crystal & system & method & remark & result \\
\hline
the reaction CH2CHC* → CH2CC* + H* on Al-terminated Al3Ti(110) & - & rev-vdW-DF2 & not checked against measurements & ΔEr (each adsorbed species calculated separately) 0.50 eV \\
H-transfer step from adsorbed CHCHCHCHC to the W(110) surface, CHCHCHCHC* → CHCCHCHC* + H* & - & optB88-vdW//rev-vdW-DF2 & not checked against measurements & ΔEr (each adsorbed species calculated separately) -0.77 eV \\
hydroxylated anatase-phase TiO₂(001) at a terminal OH density of 4.7 nm⁻² & etch step *Ti + *OH + HF(g) + HF(g) → *Ti-F + HF(g) + H2O(g) (HF turning OH into H2O, with a second HF as the proton's relay), lateral cell area of 1.28 nm² & r2SCAN+rVV10 & not checked against measurements; other bonds change too & reaction energy ΔE = E(separated products) − E(separated reactants) -0.39 eV; reaction energy from the separated reactants to the adsorbed products, before desorption -1.32 eV; E_des of both gaseous products 0.93 eV \\
PH* + * → H* + P* on Ir(111), with * a surface site & - & RPBE//rev-vdW-DF2 & not checked against measurements & ΔEr (each adsorbed species calculated separately) -0.52 eV \\
elementary step *Al(CH₃CH(CH₂)CH₃)Br → *Al(CH₃CH(CH₂)CH₃) + *Br on the Al termination of γ-TiAl(110) & - & rev-vdW-DF2 & this method puts whole depositions too far uphill & ΔEr (each adsorbed species calculated separately) 0.08 eV \\
InN(0001):H & reaction H(g) + H* → H2(g) (abstraction by a radical) at a surface In atom, 0.75 ML H coverage, 1.30 nm² surface cell & rev-vdW-DF2//r2SCAN+rVV10 & not checked against measurements & net reaction energy including product desorption, from separated reactants to separated products -2.36 eV; reaction energy from separated reactants to adsorbed products, before desorption -2.47 eV; desorption energy of the gaseous product 0.11 eV \\
native copper oxide modeled as Cu₂O(100) with 5.6 bridging OH nm⁻² & reaction C6H6N* + H2O → aniline + OH* at a full inhibitor layer of aniline (bound by aniline + OH* → C6H6N* + H2O; 4.2 per nm²), lateral cell area: 1.43 nm² & r2SCAN+rVV10 & this method missed its lab check on layers' densities and losses; the gaseous product is hardly bound there & reaction energy from the separated reactants to the adsorbed products 0.80 eV \\
amorphous SiCN:H dielectric whose H atomic fraction is 21% (represented by Si₄₆N₃₂C₂₆H₂₈) & reaction Si-N + HF → Si-F + H-N of one molecule with one Si-N bond, mean of representative bonds, n = 2 & r2SCAN on r2SCAN+rVV10 geometries & the same calculation in r2SCAN+rVV10 missed its lab check on reaction energies; the glass is a bond-switching model; this glass's gap and easiest reactions may be those of defects; many such bonds gave no path; at some sites the attacked bond doesn't fully break & E(product) − E(empty glass) − E(free molecule) 0.42 eV \\
SiHCl(ads) → SiH(ads) + Cl(ads) on tetragonal MoSi₂(110) (Mo/Si termination) & - & RPBE//rev-vdW-DF2 & not checked against measurements & ΔEr (each adsorbed species calculated separately) -0.18 eV \\
(001)-(2×1) surface of Si, clean away from the reaction site & reaction SiCl3* → SiCl2* + Cl* (decomposition of an adsorbed fragment; the group's Cl moves to a surface Si atom that is two bonds from its site, and its Si atom bonds to a surface Si atom that is two bonds from its site) at the two atoms of one dimer (Si-SiCl3 and Si-Cl), 2.36 nm² slab cell & RPBE//r2SCAN+rVV10 & not checked against measurements & reaction energy for forming the product at the most favourable site found -0.60 eV \\
pristine Mo(110) & reaction [C2H5O]* + MoO2Cl2 → Cl* + [C2H5O]MoO2Cl* at a full inhibitor layer of ethanol (bound by EtOH → C2H5O* + ½ H2; 5.9 per nm²), lateral cell area: 1.54 nm² & rev-vdW-DF2//r2SCAN+rVV10 & not checked against measurements; other bonds change too & reaction energy from the separated reactants to the adsorbed products -2.87 eV \\
pristine Pt(111) & reaction Ru(tmm)(CO)3 → C7H5O3Ru* + H* (by C-H scission; Ru(tmm)(CO)3 = tricarbonyl(trimethylenemethane)ruthenium) at a full inhibitor layer of butanethiol (bound by BuSH → C4H9S* + ½ H2; 5.4 per nm²), less one molecule per cell,, lateral cell area: 1.67 nm² & rev-vdW-DF2//r2SCAN+rVV10 & not checked against measurements & reaction energy from the separated reactants to the adsorbed products 0.66 eV \\